| crystal | symmetry | functional | remark | result |
|---|---|---|---|---|
| Bi<sub>6</sub>PuO<sub>12</sub> | R-3 | r2SCAN shifted to the HSE06 gap + spin-orbit coupling | - | refractive index extrapolated to infinite wavelength 2.28; electronic contribution to the dielectric constant 5.18; refractive index at 589 nm 2.35; birefringence in the long-wavelength limit 0.058; birefringence value (Δn) at λ = 589 nm 0.069; ν<sub>d</sub> 22 |
| Ni<sub>5</sub>CuZn<sub>4</sub> | P4/mmm | DFT-r2SCAN | - | energy width ΔE of the hyperbolic window 0.00 eV; average interband ε₂ between 800 and 2500 nm 33 |
| MgAg7 | Fm-3m | DFT-r2SCAN | - | plasma energy ħω_p 8.70 eV; Fermi-surface rms average of v<sub>F</sub> 13.6 ×10⁵ m/s; ρλ 9.08 ×10⁻¹⁶ Ω m² |
| NaGeS2 | P2/m | DFT-r2SCAN | - | conduction-band effective mass 0.33 m0 |
| Fe5Co | C2/m | DFT-r2SCAN | - | g(E<sub>F</sub>) 0.50 per eV per atom |
| KTcP | P4/nmm | r2SCAN+rVV10 | - | ε<sub>2</sub> at 3 eV excluding the intraband (Drude) term 6.0; ε<sub>2</sub> at 5 eV excluding the intraband (Drude) term 2.9 |
| LaZnC | C2/m | DFT-r2SCAN | - | average volume of lanthanum atoms by Bader partitioning 23.0 Å3; average volume of zinc atoms by Bader partitioning 22.7 Å3; average volume of carbon atoms by Bader partitioning 15.3 Å3 |
| BaDyFe<sub>4</sub>O<sub>7</sub> | P1 | r2SCAN+U | 4f levels left out | calculated bandgap energy 1.34 eV |
| Gd2Bi2O7 | Fd-3m | DFT-r2SCAN | - | density 8.65 g/cm^3 |
| CaTcO4 | I41/a | DFT-r2SCAN | - | average spin moment per Tc atom including induced moments 1 μB |
| AsP<sub>2</sub>O<sub>7</sub> | P1 | DFT-r2SCAN | - | C44 45.0 GPa; C55 57.6 GPa; C66 30.7 GPa; C14 -0.1 GPa; C15 -1.8 GPa; C16 18.0 GPa |
| La<sub>2</sub>Ni<sub>3</sub>Ga<sub>6</sub> | P-62m | DFT-r2SCAN | - | La 5d electron count per atom (filled states) 2.2; mean energy of the filled lanthanum 5d states measured from the Fermi level -2.46 eV; La 4f electron count per atom (filled states) 0.2; mean energy of the filled lanthanum 4f states measured from the Fermi level -1.50 eV; Ni 3d electron count per atom (filled states) 8.9; mean energy of the filled nickel 3d states measured from the Fermi level -1.71 eV |